compound, case, functional, remark, quadrupole coupling C_Q of ⁶⁷Zn [MHz]
InGaZnO4 in the amorphous phase, "Zn atom (bonded to 4 O; 3.87 Å from the defect) at an O vacancy holding two H (charge 0; as two H on metals; the missing O was bonded to 3 In and 1 Zn; nearest metals In at 1.8 Å, Zn at 2.0 Å, In at 2.2 Å, In at 2.6 Å and Ga at 3.5 Å)", HSE06 on r²SCAN geometries, such values missed their lab check; a learned potential made the glass; includes a lasting rearrangement of the glass, 27.0